We ran PBEsol ΔSCF on r2SCAN+rVV10 geometries on a C atom (in C12H31MoN4; bonded to 3 H and N; C-N 1.46 Å; one of 3 alike) of reacted Mo(NtBu)2(NMe2)2 (turned into C12H31MoN4 (with H from the slab, on O)) on a-Al₂O₃ (7.2 OH/nm²) (adsorption density 0.45 nm⁻²) (remark: not checked against measurements; one small patch, and a learned potential made the glass; the surface is metastable, as it has a lower form; other products may be lower) and found that its ΔBE(C 1s) relative to C bonded to 3 H and N in vapor-phase Mo(NtBu)2(NMe2)2 is -0.21 eV.
We ran r2SCAN ΔSCF on N on C's site next to Sc on Si's site in 4H-SiC (P63mc) (4H polytype, charge 0, on the C site with 4 Si at 1.88 to 1.90 Å and the Si site with 4 C at 1.88 to 1.89 Å, atom: C with 3 Si at 1.83 Å and 1 Sc at 2.10 Å, 2.1 Å from the defect) (remark: such values missed their lab check) and found that its C 1s XPS chemical shift vs. the equivalent site in the defect-free crystal is -0.99 eV, its C 1s core-level shift with respect to the site-averaged pristine bulk value is -1.02 eV, its C 1s initial-state CLS vs. the equivalent site in defect-free bulk is -0.93 eV and its core-hole screening component of the carbon 1s XPS chemical shift vs. the same crystallographic site in the defect-free crystal is -0.06 eV.
We ran PBEsol ΔSCF on r2SCAN+rVV10 geometries on a C atom (bonded to 3 H and C; one of 4 alike) of intact adsorbed Hf(NEtMe)4 on amorphous SiO2 with 4.1 F per nm² (coverage 0.69 per nm²) (remark: not checked against measurements; one small patch, and a learned potential made the glass; the surface is metastable, as it has a lower form) and found that its ΔBE(C 1s) vs. C bonded to 3 H and 1 C in Hf(NEtMe)4(g) is 0.45 eV.
When a C atom (in CH3; bonded to 3 H, and to Si of the surface; one of 2 alike) of reacted InMe3 (split into CH3In (on N) and 2 × CH3 (on Si)) on bare β-Si3N4(10-10) (coverage 0.76 per nm²) is calculated with PBEsol ΔSCF on r2SCAN+rVV10 geometries (remark: not checked against measurements; other products may be lower), the C 1s XPS chemical shift vs. gas-phase In(CH3)3 (C bonded to 3 H and In) is 0.90 eV.
When a C atom (bonded to 3 H and N; one of 6 alike) of intact adsorbed Al(NMe2)3 on Si(100)-(2×1):H,OH with one of each on every dimer and all OH along the same edge of the row (adsorption density 0.85 nm⁻²) is calculated with r2SCAN ΔSCF on r2SCAN+rVV10 geometries (remark: not checked against measurements; the surface is metastable, as it has a lower form; at best metastable, as a reacted form is lower), the C 1s ΔBE vs. C bonded to 3 H and N in the gas-phase TDMAA monomer is -1.29 eV, the initial-state part of the C 1s shift (relative to C bonded to 3 H and N in gaseous Al(NMe2)3) is -0.34 eV and the final-state (screening) part of the C 1s shift (relative to C bonded to 3 H and N in gaseous Al(NMe2)3) is -0.95 eV.
When a C atom (bonded to H, O and 2 C) of intact adsorbed iPrOH on clean (111)-oriented Cu₂O surface (adsorption density 0.81 nm⁻²) is calculated with PBEsol ΔSCF on r2SCAN+rVV10 geometries (remark: not checked against measurements; another termination may be more stable; the surface is metastable, as it has a lower form; includes a rearrangement of the slab; less sure, as electrons probably drifted into a level that the hole pulls down), the C 1s BE shift referenced to C bonded to H, O and 2 C in gas-phase iPrOH is -0.09 eV.
We ran PBEsol ΔSCF on r2SCAN+rVV10 geometries on a C atom (bonded to H, 2 C and Ru; C-C 1.44 to 1.46 Å, C-Ru 2.12 Å; one of 2 alike) of intact adsorbed Ru(EtCp)2 on clean (110)-oriented RuAl surface (adsorption density 1.00 nm⁻²) (remark: not checked against measurements; partly dissociated, with a bond stretched by over 18%; at best metastable, as a reacted form is lower) and found that its core-level C 1s binding-energy shift (relative to C bonded to H, 2 C and Ru in gaseous Ru(EtCp)2, a mean over 2 such atoms, after adding the adsorbate-free surface's work function) is -0.88 eV.
We ran HSE06 ΔSCF on an added C atom (bonded to 1 N at 1.56 Å and 3 C at 1.63 to 1.71 Å; 2.3 Å into the 4H-SiC from the interface) at C on Si's site (charge 0; 2.3 Å into the 4H-SiC from the interface) in a stack of nitrided SiO2 on 4H-SiC(11-20) (remark: atoms' shifts narrowly missed their lab check; one small model of the interface) and found that its ΔEB(C 1s) relative to the mean EB inside the 4H-SiC without the defect is 4.30 eV.